Calculated properties

1. gas-phase reaction CrI2 → CrI + I: ωB97M-V//PBE0-D3(BJ) bond dissociation enthalpy at 298 K 219.4 kJ mol⁻¹, reaction free energy at 298 K and 1 bar 187 kJ mol⁻¹, reaction free energy at 500 K and 1 bar 164 kJ mol⁻¹, reaction free energy at 700 K and 1 bar 140 kJ mol⁻¹
2. gas-phase reaction GeCl3(NC4H8) → GeCl3 + NC4H8, NC4H8: pyrrolidino: PBE0-D3(BJ) (remark: not checked against measurements) bond dissociation enthalpy at 298 K 279.0 kJ mol⁻¹, ΔS of reaction at T = 298 K and p = 1 bar 188 J/(mol K)
3. gas-phase reaction SeHI → SeH + I: ωB97M-V//PBE0-D3(BJ) (remark: spin-orbit coupling is treated only roughly) bond dissociation enthalpy at 298 K 154.7 kJ mol⁻¹, reaction free energy at 298 K and 1 bar 124 kJ mol⁻¹, reaction free energy at 500 K and 1 bar 103 kJ mol⁻¹, reaction free energy at 700 K and 1 bar 82 kJ mol⁻¹
4. gas-phase reaction Si(iBu)(NMe2)3 → Si(NMe2)3 + iBu: ωB97M(2)//PBE0-D3(BJ) bond dissociation enthalpy at 298 K 378.7 kJ mol⁻¹
5. gas-phase reaction TaF5(PMe3) → TaF5 + PMe3: ωB97M(2)//PBE0-D3(BJ) (remark: not checked against measurements) bond dissociation enthalpy at 298 K 124.2 kJ mol⁻¹
6. gas-phase reaction TiCl3(dmp) → TiCl3 + dmp, dmp: 3-dimethylaminopropyl: ωB97M(2)//PBE0-D3(BJ) (remark: not checked against measurements) bond dissociation enthalpy at 298 K 285.6 kJ mol⁻¹
7. the gas-phase reaction WFCl5 → WFCl4 + Cl: r2SCAN-D4//PBE0-D3(BJ) bond dissociation enthalpy at 298 K 251.3 kJ mol⁻¹
8. gas-phase reaction Cr(CO)6 → Cr(CO)5 + CO: PBE0-D3(BJ) (remark: this method missed its lab check) bond dissociation enthalpy at 298 K 184.5 kJ mol⁻¹, ΔS of reaction at T = 298 K and p = 1 bar 173 J/(mol K)
9. gas-phase reaction BMe3(thf) → BMe3 + THF, thf: tetrahydrofuran: ωB97M-V//PBE0-D3(BJ) (remark: this method missed its lab check) bond dissociation enthalpy at 298 K 33.1 kJ mol⁻¹, reaction free energy at 298 K and 1 bar -23 kJ mol⁻¹, reaction free energy at 500 K and 1 bar -59 kJ mol⁻¹, reaction free energy at 700 K and 1 bar -93 kJ mol⁻¹
10. gas-phase reaction TeH(OSiMe3) → TeH + OSiMe3: r2SCAN-D4//PBE0-D3(BJ) (remark: not checked against measurements; spin-orbit coupling is treated only roughly) bond dissociation enthalpy at 298 K 240.4 kJ mol⁻¹
11. the gas-phase reaction AlMeCl2(OH2) → AlMeCl2 + H2O: ωB97M-V//PBE0-D3(BJ) (remark: this method missed its lab check) bond dissociation enthalpy at 298 K 98.4 kJ mol⁻¹, reaction free energy at 298 K and 1 bar 57 kJ mol⁻¹, reaction free energy at 500 K and 1 bar 30 kJ mol⁻¹, reaction free energy at 700 K and 1 bar 3 kJ mol⁻¹
12. gas-phase reaction Zr(SMe)4 → Zr(SMe)3 + SMe: PBE0-D3(BJ) (remark: not checked against measurements) bond dissociation enthalpy at 298 K 351.6 kJ mol⁻¹, ΔS of reaction at T = 298 K and p = 1 bar 164 J/(mol K)
13. the gas-phase reaction MoCp2H2 → MoCp2H + H: ωB97M-V//PBE0-D3(BJ) (remark: not checked against measurements) bond dissociation enthalpy at 298 K 275.5 kJ mol⁻¹, reaction free energy at 298 K and 1 bar 238 kJ mol⁻¹, reaction free energy at 500 K and 1 bar 213 kJ mol⁻¹, reaction free energy at 700 K and 1 bar 187 kJ mol⁻¹
14. gas-phase reaction Hf(nBu)Cl3 → HfCl3 + nBu: PBE0-D3(BJ) (remark: not checked against measurements) bond dissociation enthalpy at 298 K 298.0 kJ mol⁻¹, ΔS of reaction at T = 298 K and p = 1 bar 184 J/(mol K)
15. gas-phase reaction Sr(dmamp)2 → Sr(dmamp) + dmamp, dmamp: 1-dimethylamino-2-methyl-2-propoxo: ωB97M(2)//PBE0-D3(BJ) (remark: not checked against measurements) bond dissociation enthalpy at 298 K 428.0 kJ mol⁻¹
16. the gas-phase reaction SiH3(Me-amd) → SiH2(Me-amd) + H, Me-amd: N,N'-dimethylacetamidinato: ωB97M-V//PBE0-D3(BJ) bond dissociation enthalpy at 298 K 385.3 kJ mol⁻¹, reaction free energy at 298 K and 1 bar 348 kJ mol⁻¹, reaction free energy at 500 K and 1 bar 322 kJ mol⁻¹, reaction free energy at 700 K and 1 bar 296 kJ mol⁻¹
17. gas-phase reaction Ag(OH) → Ag + OH: PBE0-D3(BJ) (remark: not checked against measurements) bond dissociation enthalpy at 298 K 218.0 kJ mol⁻¹, ΔS of reaction at T = 298 K and p = 1 bar 102 J/(mol K)
18. gas-phase reaction GeMeCl3 → GeMeCl2 + Cl: r2SCAN-D4//PBE0-D3(BJ) bond dissociation enthalpy at 298 K 384.4 kJ mol⁻¹
19. gas-phase reaction SiCl(NMe2)3 → Si(NMe2)3 + Cl: r2SCAN-D4//PBE0-D3(BJ) bond dissociation enthalpy at 298 K 481.4 kJ mol⁻¹
20. the gas-phase reaction TaCl4(OiPr) → TaCl3(OiPr) + Cl: PBE0-D3(BJ) bond dissociation enthalpy at 298 K 379.2 kJ mol⁻¹, ΔS of reaction at T = 298 K and p = 1 bar 150 J/(mol K)
21. gas-phase reaction BH2(OiPr) → BH2 + OiPr: CCSD(T)//PBE0-D3(BJ) (remark: not checked against measurements) bond dissociation enthalpy at 298 K 594.7 kJ mol⁻¹
22. gas-phase reaction Ca(NMe2)2 → Ca(NMe2) + NMe2: ωB97M(2)//PBE0-D3(BJ) (remark: not checked against measurements) bond dissociation enthalpy at 298 K 251.2 kJ mol⁻¹
23. gas-phase reaction In(iPr-fmd)3 → In(iPr-fmd)2 + iPr-fmd, iPr-fmd: N,N'-diisopropylformamidinato: ωB97M(2)//PBE0-D3(BJ) (remark: not checked against measurements) bond dissociation enthalpy at 298 K 354.8 kJ mol⁻¹
24. gas-phase reaction AlEt2Cl → AlEtCl + Et: CCSD(T)//PBE0-D3(BJ) (remark: not checked against measurements) bond dissociation enthalpy at 298 K 321.6 kJ mol⁻¹